| Compound | Symmetry | Case | Functional | Remark | Direction-averaged hole mass mh (harmonic mean) [m₀] |
|---|---|---|---|---|---|
| monoclinic Ge3Si3N8 | Cc | (001) biaxial strain, ε = +0.75% | r²SCAN | doubtful | 1.462 |